* MgO2Sn (Aem2): HSE06@PBE computed direct gap Eg,dir 2.541 eV
* rock salt tin antimonide, +1% [001] uniaxial strain: LDA (remark: without LO-TO splitting) highest optical phonon frequency at Γ 92 1/cm
* Sr2WTeO8 (I-4): PBEsol electron band mass 0.97 m0
* Mo2VZr (P2/m): r2SCAN volume 16.4 Å^3/atom